DFT results

With r2SCAN+rVV10, we obtain for silicon dicarbodiimide [P-4n2] a mass density of 1.38 g/cm³ and an atomization energy per atom of 5.85 eV/atom.